## Li3Cd2In3 (space group Immm), (112) surface
r2SCAN+rVV10 results
work function: 3.86 eV

## Hf2Zn3 (space group Cmcm), (170) surface
DFT-r2SCAN results
work function: 4.23 eV

## Y3HgS (space group Pnma), (111) surface
DFT-r2SCAN results
work function: 2.97 eV

## trigonal Mg$_{2}$Pd$_{3}$Sb (space group P$\bar{3}$m1), (11$\bar{2}$0)-oriented surface
DFT-r2SCAN results
work function: 4.25 eV

## monoclinic MnZr$_{2}$Se$_{4}$ (space group C2/m), (201)-oriented surface
DFT-r2SCAN results
work function: 4.40 eV

## Co3InSn2 (space group P6/mmm), (20-21) surface
r2SCAN+rVV10 results
work function: 4.50 eV

## Pr2Ga2Ge (space group Immm), (011) surface
DFT-r2SCAN results
work function: 3.68 eV

## orthorhombic NbWSe$_{4}$ (space group Pmmn), (010)-oriented surface
r2SCAN+rVV10 results
work function: 5.58 eV

## cubic Mo$_{3}$Re$_{2}$C (space group P4$_{1}$32), (211)-oriented surface
DFT-r2SCAN results
work function: 4.27 eV

## PrPd₂Ga (2 0 1) surface (space group Pnma, No. 62)
DFT-r2SCAN results
work function: 3.59 eV

## Ta2Cr2C3 (space group C2/m), (001) surface, no spin
DFT-PBEsol results
work function: 4.41 eV

## orthorhombic Fe$_{2}$CuGe$_{2}$ (space group Pmma), (211)-oriented surface
DFT-r2SCAN results
work function: 4.54 eV

## orthorhombic HoCd$_{3}$Pb (space group Cmmm), (010)-oriented surface
DFT-r2SCAN results
work function: 3.88 eV

## monoclinic Ti$_{6}$In$_{2}$O (space group C2/m), (22$\bar{1}$)-oriented surface
DFT-r2SCAN results
work function: 3.98 eV

## tetragonal Ca$_{2}$SnGe$_{2}$ (space group P4/mbm), (201)-oriented surface
DFT-r2SCAN results
work function: 3.61 eV

## orthorhombic Sb$_{3}$Te (space group Cmcm), (001)-oriented surface
r2SCAN+rVV10 results
work function: 4.20 eV